Calculated properties

compound	symmetry	case	method	remark	electron affinity χ [eV]	experiment
Pb2HgF6	Immm	(001) surface plane, 12.2 Å thin film	DFT-r2SCAN	-	3.2	-
BiGaO3	R-3	(11-20) surface plane, 5.2 Å thin film	r²SCAN+D3(BJ)-ATM	-	3.1	-
A-type lanthanum oxide	-	(10-11) surface plane, 8.9 Å thin film	rSCAN	-	0.8	La2O3 (P-3m1): electron affinity = 1.9 eV
BiAlO3	Pnma	(100) surface plane, 5.4 Å thin film	DFT-PBEsol	-	2.3	-
ordered Cd0.4Zn0.6S0.6Se0.4	Imm2	(100) surface plane, 7.9 Å thin film	WC	-	3.8	-
YMoN3	Ama2	(100) surface plane, 11.2 Å thin film	DFT-r2SCAN	-	2.9	-
Cs2SnCl4Br2	I4/mmm	(100) surface plane, 3.8 Å thin film	DFT-r2SCAN	-	3.9	-
Pd3V2S8	-	atomically thin sheet	DFT-HSE06	-	4.9	-
TlIn4I5	Immm	(100) surface plane, 9.6 Å thin film	DFT-HSE06	-	2.7	-
NiS6F2	C2/m	atomically thin sheet, 1-layer	r²SCAN+rVV10	not the ground state; doubtful: the k-points may have missed a band edge, or a crossing of bands	4.4	-
Ag2TeO3	P21/c	(001) surface, 7.2 Å film	DFT-PBEsol	-	3.6	-
GeSi6C	R3m	(11-20) surface plane, 3.7 Å thin film	BLYP	-	3.9	-